LaAg3Al (I4mm), (100) surface, 8.6 Å film / r2SCAN+SOC (remark: doubtful) / density of states within about 0.2 eV of the Fermi level: 0.551 states/eV per atom
Zr6AlAs2 (10-10) surface (P-62m), 6.3 Å film / HSE06 / density of states within about 0.2 eV of the Fermi level: 0.821 states/eV per atom
Cu3In (P63/mmc), (0001) surface, 4.3 Å film / PBEsol+D3(BJ) / density of states within about 0.2 eV of the Fermi level: 0.436 states/eV per atom
TaCo5Al4 (P4/mmm), (110) surface, 7.9 Å film / PBEsol / density of states within about 0.2 eV of the Fermi level: 0.825 states/eV per atom
LaRuIn4 (Pmma), (001) surface, 22.2 Å film / r2SCAN+SOC / density of states within about 0.2 eV of the Fermi level: 0.482 states/eV per atom
PdAu3In2 (1 0 0) surface (C2/m), 17.8 Å film / PBEsol / density of states within about 0.2 eV of the Fermi level: 0.330 states/eV per atom
AgCu7 (1 1 0) surface (P4/mmm), 3.7 Å film / r2SCAN+D3(BJ) / density of states within about 0.2 eV of the Fermi level: 0.305 states/eV per atom
CuAs2Se (P3m1) / rVV10 / density of states within about 0.2 eV of the Fermi level: 0.469 states/eV per atom / mean Fermi velocity: 4.831 10⁵ m/s
PtSi2 (0 1 0) surface (Pnnm), 12.0 Å film / TM / density of states within about 0.2 eV of the Fermi level: 0.443 states/eV per atom
Ti5PdSb2 (I4/mcm), (101) surface, 11.5 Å film / HSE06 / density of states within about 0.2 eV of the Fermi level: 0.649 states/eV per atom
CaGa2Al2 (P4/nmm) / PBEsol / density of states within about 0.2 eV of the Fermi level: 0.227 states/eV per atom
Sc6Sn2O (1 1 1) surface (Fm-3m), 20.5 Å film / PBEsol / density of states within about 0.2 eV of the Fermi level: 1.252 states/eV per atom
perovskite GdTiO3 (1 0 0) surface, 8.4 Å film / PBEsol (remark: doubtful) / density of states within about 0.2 eV of the Fermi level: 0.431 states/eV per atom / spin polarisation near the Fermi level: -86.09 % / largest spin moment on one atom: 6.728 μB
Ca4Sb2N (I4/mmm) / TM / density of states within about 0.2 eV of the Fermi level: 0.479 states/eV per atom
TiMnS4 (P2/m), sheet, 1 layer / rVV10 / density of states within about 0.2 eV of the Fermi level: 0.208 states/eV per atom / spin polarisation near the Fermi level: -50.98 % / largest spin moment on one atom: 2.713 μB
V9Mo2 (C2/m), (110) surface, 7.9 Å film / HISS / density of states within about 0.2 eV of the Fermi level: 0.722 states/eV per atom